Computed values

We ran PET-OMat-S (machine-learned potential) on krypton (Kr) (space group R-3m) (remark: doubtful: it includes the strain energy of another functional's geometry) and found that its total energy relative to the hexagonal close-packed (A3) phase is -0.49 meV/atom. When xenon (Xe) (space group Fmmm) is calculated with PET-OMat-S+D3(BJ) (machine-learned potential), the total energy relative to the hexagonal close-packed (A3) phase is 12.97 meV/atom.